First-principles data

GeSiTaTi (#59), (100) in-plane biaxial strain of -1.2% | PBE | density of states within about 0.2 eV of the Fermi energy 0.478 states/eV per atom | strain energy 3.274 meV per atom | half-trace of the in-plane stress tensor (compression negative) -2.592 GPa